Simulation summary

| Formula | Symmetry | Case | Theory | Result |
|---|---|---|---|---|
| chalcopyrite BeGeP₂ | - | +1.5% [001] uniaxial strain | DFT-PBEsol | lowest zone-center optical phonon frequency (negative if imaginary) 132.2 cm-1 |
| ordered AlP₀.₂As₀.₈ | No. 82 | -3% biaxial strain parallel to (001) | PET-OMat-S+D3(BJ) (machine-learned potential) | lowest zone-center optical phonon frequency (negative if imaginary) 109.2 cm-1 |
| MgB₂Cl₈ | No. 164 | - | PBE+D3(BJ) | lowest zone-center optical phonon frequency (negative if imaginary) -74.21 cm-1; average electronic part of the relative permittivity 2.867; static refractive index n(0) averaged over directions 1.693 |
| Sr₂GaSbO₆ | No. 123 | - | DFT-PBE | lowest zone-center optical phonon frequency (negative if imaginary) 82.27 cm-1 |
| Ti4Co7Ge3Si3 | R3m | - | PET-OMat-S (machine-learned potential) | lowest zone-center optical phonon frequency (negative if imaginary) 84.15 cm-1 |
| Rb₂FBr | No. 127 | under 2 GPa | DFT-PBE | lowest zone-center optical phonon frequency (negative if imaginary) -30.41 cm-1; average electronic part of the relative permittivity 2.539 |
| SnMgGe₂N₄ | No. 8 | - | PET-MAD-S 1.6 (machine-learned potential) | lowest zone-center optical phonon frequency (negative if imaginary) -107.4 cm-1 |
| AgInPCl | No. 187 | - | SevenNet-0 (machine-learned potential) | lowest zone-center optical phonon frequency (negative if imaginary) -46.10 cm-1 |
| ordered GaTe₀.₅Se₀.₅ | No. 160 | under 3 GPa | PBE+D3(BJ) | lowest zone-center optical phonon frequency (negative if imaginary) 51.25 cm-1 |
| LaRu3Sn2 | P6/mmm | - | PET-OMat-S (machine-learned potential) | lowest zone-center optical phonon frequency (negative if imaginary) -93.31 cm-1 |
| TaVCo₄ | No. 216 | - | MACE-MPA-0 (machine-learned potential) | lowest zone-center optical phonon frequency (negative if imaginary) 47.68 cm-1 |
| HfPtSi | No. 62 | +0.5% biaxial strain parallel to (001) | DFT-PBEsol | lowest zone-center optical phonon frequency (negative if imaginary) 72.95 cm-1 |
| Ta₄PtAl₁₁ | No. 21 | - | MACE-MPA-0 (machine-learned potential) | lowest zone-center optical phonon frequency (negative if imaginary) 56.73 cm-1 |
| antiperovskite La₃InN | No. 221 | -2% biaxial strain parallel to (001) | MACE-MPA-0 (machine-learned potential) | lowest zone-center optical phonon frequency (negative if imaginary) 38.60 cm-1 |
| cubic BaTiO3 | Pm-3m | +2.25% shear strain between [110] and [001] | PET-OMAD-S (machine-learned potential) | lowest zone-center optical phonon frequency (negative if imaginary) -198.0 cm-1 |
| ordered Sn₀.₅Si₀.₅O₂ | No. 82 | (110) in-plane biaxial strain of +1%, no out-of-plane cell relaxation | DFT-PBEsol | lowest zone-center optical phonon frequency (negative if imaginary) 113.9 cm-1; average electronic part of the relative permittivity 2.603; static refractive index n(0) averaged over directions 1.613 |
| GeSi₅ | No. 10 | under 3 GPa | GFN1-xTB (tight binding) | lowest zone-center optical phonon frequency (negative if imaginary) 62.64 cm-1 |
| zircon-type YPO₄ | - | shear strain of +6.75% between the [100] and [001] directions | DFT (r2SCAN) | lowest zone-center optical phonon frequency (negative if imaginary) 113.1 cm-1 |
| NaBiTi₂O₆ | No. 99 | - | MACE-MPA-0 (machine-learned potential) | lowest zone-center optical phonon frequency (negative if imaginary) 88.05 cm-1 |
| GaBP2 | R3m | -4.5% biaxial strain in the (0001) plane, other dimensions held | DFT (r2SCAN) | lowest zone-center optical phonon frequency (negative if imaginary) 132.5 cm-1 |
| Si-II | - | +3% [110] uniaxial strain | DFT-PBE | lowest zone-center optical phonon frequency (negative if imaginary) 132.2 cm-1 |
| Zn7S4Se3 | R3m | - | Stillinger-Weber (force field) | lowest zone-center optical phonon frequency (negative if imaginary) 34.69 cm-1 |
| delafossite CuRhO₂ | No. 166 | +1.5% biaxial strain parallel to (0001) | DFT-PBEsol | lowest zone-center optical phonon frequency (negative if imaginary) 135.8 cm-1 |
| SnSi₂CO₈ | No. 115 | - | DFT (LDA) | lowest zone-center optical phonon frequency (negative if imaginary) -185.9 cm-1 |